First-principles data

Task: estimate the DFT-PBEsol result for intermetallic Fe₄CoNiSn₆ (space group Immm).
Answer: mean atomic volume 17 Å^3/atom

Q: What does Stillinger-Weber (force field) give for ordered Zn₀.₅Hg₀.₅Se₀.₂₅Te₀.₅S₀.₂₅ (space group P1)?
A: The mean atomic volume is 27 Å^3/atom.

Q: What does r²SCAN+SOC give for ordered Hg₀.₅Zn₀.₅Se₀.₅Te₀.₅ (space group Pmn2₁)?
A: The mean atomic volume is 28 Å^3/atom.

Task: estimate the DFT-PBEsol result for the silver cadmium bromide Ag₂CdBr₄ (space group Fmm2).
Answer: mean atomic volume 31 Å^3/atom

Task: estimate the Stillinger-Weber (force field) result for Hg6 S1 Se4 Te1 (space group Cm).
Answer: mean atomic volume 28 Å^3/atom

Task: estimate the mBEEF result for Ge1 Pd3 Si2 Ti3 (space group P6̄).
Answer: mean atomic volume 15 Å^3/atom

Task: estimate the DFT-PBEsol result for ordered Ga₀.₇₅Al₀.₂₅P₀.₅Sb₀.₅ (space group Pm).
Answer: mean atomic volume 24 Å^3/atom

Q: What does PET-OMAD-S (machine-learned potential) give for ordered In₀.₁₂₅Ga₀.₁₂₅Al₀.₇₅Sb (space group Cm)?
A: The mean atomic volume is 30 Å^3/atom.